formula & space group & case & functional & remark & result \\
\hline
beta-Si3N4 & P63/m & B on Si's site next to interstitial H, charge 0, C1 symmetry & r2SCAN & - & bond length H-N (at the defect) 1.010 Å; distance H···N (to the nearest acceptor that the defect's H faces) 2.009 Å; mean distance from B to 3 N neighbours (for the defect's B) 1.498 Å; net spin moment 0 μB \\
BCl3(ads) on clean Pd(111) & - & molecularly adsorbed at 0.95 per nm² & vdW-DF2 & the same calculation in r2SCAN+rVV10 missed its lab check & adsorption energy (negative if bound) -0.60 eV \\
first transition state in the aqueous cleavage of the Si-O bond of Si(OH)2-O in the ring Si(OH)2O(SiH2O)4 (a cluster model of SiO2) by water (helped by H3PO4) & - & 3 further explicit waters, etchant at 1 mol/L, associative path; at this point: Si-O forms & B3LYP-D4/C-PCM & - & Si-O distance (bond to the leaving group) 1.621 Å; magnitude of the imaginary frequency 142 cm-1; Si-O distance (forming bond) 2.350 Å; angle between the forming bond and the bond to the leaving group 80 degrees \\
a single Co adatom at an A step (with a square microfacet) of Ni(111) & - & - & transition-state theory on RPBE & the same calculation in r2SCAN+rVV10 missed its lab check on barriers; the prefactor is assumed, and may be tenfold off & rate per path of descending the step by exchange (25 °C) 9.6e+06 s⁻¹; rate per path of descending the step by exchange (100 °C) 1.2e+08 s⁻¹; rate per path of descending the step by exchange (250 °C) 2e+09 s⁻¹; rate per path of descending the step by exchange (400 °C) 9.8e+09 s⁻¹ \\
isolated slab of 10 cation layers cleaved from bulk rutile TiO2 (P42/mnm) along the (001) plane & - & 2×2 cell, with 2 × (O replaced by 2 F) on each face per 84 Å² cell & r²SCAN+rVV10 & not checked against measurements & surface energy (mean of both faces, relative to the crystal and free HF and H2O at 0 K) 0.78 J/m²; energy change from the bare film (per O replaced by 2 F, taking up HF and giving off H2O, negative if favorable) -2.338 eV; magnitude of the difference between its faces' vacuum levels 0.01 eV; change in ionisation energy from the bare film (from the bulk band edge, mean of both faces) 1.63 eV \\
bare Ru(0001) & - & reaction AlMe3 → AlMe2* + Me* (AlMe3 = trimethylaluminium) at a full inhibitor layer of (dimethylamino)trimethylsilane (bound by SiMe3(NMe2) → SiC5H14N* + ½ H2; 1.9 per nm²), less one molecule per cell,, 1.57 nm² cell & r²SCAN+rVV10 & not checked against measurements & reaction energy (from the separated reactants to the adsorbed products) -2.27 eV \\
aqueous cleavage of the Ge-Ge bond of Ge(OH)2-Ge on an edge of a ten-atom cage cut from germanium and capped with H, as on a (100) face (a cluster model of germanium) by HF & - & associative pathway, 3 additional explicit waters, etchant concentration 1 mol/L & ωB97M-V/SMD//B3LYP-D4 & this method missed its lab check & electronic energy of the reactant complex relative to the separated reactants -46.9 kJ/mol; electronic energy of the first transition state relative to the separated reactants (Ge-F forms and 2 H transfers) 3.3 kJ/mol; electronic energy of the first intermediate relative to the separated reactants (adduct) -6.6 kJ/mol; electronic energy of the second transition state relative to the separated reactants (Ge-Ge breaks) 55.6 kJ/mol; electronic energy of the second intermediate relative to the separated reactants (with the bond broken and a new group on the center) 53.1 kJ/mol; electronic energy of the third transition state relative to the separated reactants (H transfer) 66.8 kJ/mol \\
gas-phase reaction AuMe3(CO) → AuMe3 + CO & - & - & a collision-limit estimate on ωB97M(2)//PBE0-D3(BJ) & not checked against measurements & log10 of an upper bound on the high-pressure rate constant in s⁻¹ (200 °C) 7.1; log10 of an upper bound on the high-pressure rate constant in s⁻¹ (300 °C) 9.0; log10 of an upper bound on the high-pressure rate constant in s⁻¹ (400 °C) 10.4 \\
dissociation of adsorbed Ir(cyclo[CCHCHCHCH]) into Ir* and cyclo[CCHCHCHCH]* on Ir(111) & - & - & r²SCAN+rVV10//rev-vdW-DF2 & the same calculation in rev-vdW-DF2 missed its lab check & activation barrier from the adsorbed reactant 1.09 eV \\
surface V_Ti on Ti5Si3(10-10) (Mn5Si3 prototype, Si/Ti termination) & - & most stable termination, unreconstructed & PBEsol & not checked against measurements & effective formation energy (against the bulk, stoichiometric crystal at 300 °C) 1.77 eV \\
amorphous InGaZnO4 (cooled at 3 K/ps) & - & Zn atom (bonded to 4 O; 3.82 Å from the defect) at an O vacancy holding two H (charge 0; as two H on metals; the missing O was bonded to 1 In, 1 Ga and 2 Zn; nearest metals Ga at 1.9 Å, Zn at 2.2 Å, In at 2.4 Å, Zn at 2.5 Å and Ga at 3.5 Å) & r2SCAN & such values missed their lab check; a learned potential made the glass; the sign means little, as η is near 1 & quadrupole coupling C_Q of ⁶⁷Zn 31.8 MHz; field-gradient asymmetry η 0.91 \\
amorphous Al2O3 with 7.2 F per nm² & - & reaction Al* + F* + SiCl4(g) → AlCl* + SiFCl3(g) at a top Al atom (originally bonded to 2 O and 2 F), 1.11 nm² cell & ωB97M-V//r²SCAN+rVV10 & not checked against measurements; one patch of a glass that a learned potential made; the surface is metastable, as it has a lower form & reaction energy of the ligand's uptake -0.32 eV \\
gas-phase reaction RuCp2 + NH3 → RuCp(NH2) + CpH & - & - & PBE0-D3(BJ) & not checked against measurements; the saddle lies below the separated products; the barrier from the reactants' complex may be much higher & activation enthalpy at 298 K (one step, from separated reactants) 219.0 kJ/mol; activation entropy at 298 K and 1 bar (one step, from separated reactants) -126 J/(mol K) \\
zinc–cadmium neutral-atom pair in isolation & - & energetically most favorable electronic state identified & scalar-relativistic r²SCAN & - & highest occupied orbital energy (0.35 Å apart) -6.62 eV; highest occupied orbital energy (0.4 Å apart) -6.95 eV; highest occupied orbital energy (0.45 Å apart) -6.40 eV; highest occupied orbital energy (0.5 Å apart) -5.71 eV; highest occupied orbital energy (0.6 Å apart) -4.95 eV; highest occupied orbital energy (0.7 Å apart) -5.28 eV \\
amorphous oxide with a metal composition of In:Ga:Zn = 10:1:1 & - & O atom (of a hydroxyl; neighbours In at 2.08 Å (which has 5 O), In at 2.12 Å (5 O); H at 1.008 Å; 1.01 Å from the defect) at interstitial H (charge -1; as a hydroxyl; nearest metals In at 2.6 Å, In at 2.6 Å, In at 2.8 Å, In at 2.9 Å and In at 3.0 Å) & HSE06 ΔSCF on r²SCAN geometries & a learned potential made the glass; it may ionize in a larger cell; metals trap two of the electrons, and in HSE06 such forms are almost never as stable as charge +1; includes a lasting rearrangement of the glass; without the cell's charged background, about 0.2 eV higher per unit of positive charge & core-level O 1s binding-energy shift (relative to its element's mean in the defect-free film) 1.04 eV \\
gallium arsenide & F-43m, #216 & substitutional Fe on the Ga site at the Ga-core 30° Shockley partial, Burgers vector 1/6⟨112⟩, line along ⟨110⟩, glide plane (111), core structure: glide set, with its core atoms paired along the line, one defect per 16.0 Å of line & r2SCAN & this method missed its lab check in Si; includes the potential of a charged line, which depends on the cell & binding energy to the dislocation (positive if they attract, Fermi level 0.18 eV above the valence band) 0.39 eV; binding energy to the dislocation (positive if they attract, Fermi level 0.88 eV above the valence band) 0.13 eV \\
the gas-phase ion-pair formation e⁻ + IrCp(C2H4)(CO) → Ir(C2H4)(CO)⁺ + Cp⁻ + e⁻ & - & - & PBE0-D3(BJ)//ωB97X-D3(BJ) & not checked against measurements & thermochemical threshold energy at 0 K 10.08 eV \\
gas-phase reaction ReCp(CO)2(PF3) → ReCp(CO)(PF3) + CO & - & - & a collision-limit estimate on ωB97M-V//PBE0-D3(BJ) & not checked against measurements & log10 of an upper bound on the high-pressure rate constant in s⁻¹ (200 °C) -12.9; log10 of an upper bound on the high-pressure rate constant in s⁻¹ (300 °C) -7.5; log10 of an upper bound on the high-pressure rate constant in s⁻¹ (400 °C) -3.7 \\
single Ru adatom on α-cristobalite SiO2(101) with 4.9 F per nm² & - & adsorbed without reacting with the surface & HSE06+D3(BJ)//r²SCAN+rVV10 & the same calculation in r2SCAN+rVV10 missed its lab check & binding energy against the free atom (positive if bound) 0.29 eV \\
amorphous oxide with a metal composition of In:Ga:Zn = 1:1:4 & - & Ga atom (bonded to 4 O; 3.51 Å from the defect) at an O vacancy (charge 0; the missing O was bonded to 4 Zn; nearest metals Zn at 1.7 Å, Zn at 1.8 Å, Zn at 2.0 Å, Zn at 2.1 Å and Zn at 2.8 Å) & HSE06 on r²SCAN geometries & such values missed their lab check; a learned potential made the glass & quadrupole coupling C_Q of ⁷¹Ga 17.8 MHz \\
diamond-cubic Ge & Fd-3m & Ga on Ge's site, charge -1 & r2SCAN & - & on-site force constant of Ga (in any direction) 10.4 eV/Å² \\
gaseous (diisopropylamino)silane (SiH3(NiPr2)) & - & C atom (bonded to 3 H and C; one of 4 alike), gas phase, single molecule & r²SCAN ΔSCF on r²SCAN+rVV10 geometries & - & core-level C 1s binding energy (from the vacuum level, calibrated to one measured line) 290.32 eV; core-level C 1s binding-energy shift (relative to C bonded to 4 H in gaseous CH4) -0.52 eV; initial-state part of the C 1s shift (relative to C bonded to 4 H in gaseous CH4) 0.27 eV; final-state (screening) part of the C 1s shift (relative to C bonded to 4 H in gaseous CH4) -0.79 eV \\
tungsten & Im-3m, #229 & S_i, lowest-energy site, S coordinated by 6 W, relative to gas-phase S2 & r2SCAN & not checked against measurements & solution energy (without zero-point energy) 5.49 eV; solution energy (with zero-point energy) 5.55 eV \\
gaseous Zr(OiPr) & - & name: isopropoxozirconium & ωB97M-V//ωB97X-D3(BJ) & - & ground-state spin multiplicity 2 \\